In5RhDy (P4/mmm, #123) by r2SCAN meta-GGA -> product of resistivity and electron mean free path along the least favourable axis 24.8 ×10⁻¹⁶ Ω m²
GaNi2Ti2 (Immm, #71) by r2SCAN meta-GGA -> product of resistivity and electron mean free path along the least favourable axis 17.5 ×10⁻¹⁶ Ω m²
Cr5B6 (Cmmm, #65) by r2SCAN meta-GGA -> product of resistivity and electron mean free path along the least favourable axis 22.9 ×10⁻¹⁶ Ω m²
Ga2CoZr6H10 (P-62c, #190) by r2SCAN meta-GGA -> product of resistivity and electron mean free path along the least favourable axis 116 ×10⁻¹⁶ Ω m²